Computed values

formula & symmetry & case & functional & remark & result \\
\hline
InAlAs2 & P3m1 & - & RPA@r²SCAN & - & E_form -0.46 eV atom⁻¹ \\
C5H13N3O3 & P-1, #2 & +1% (001) biaxial strain & rVV10 & doubtful: the cell isn't fully relaxed & electron effective mass 8.11 m_e \\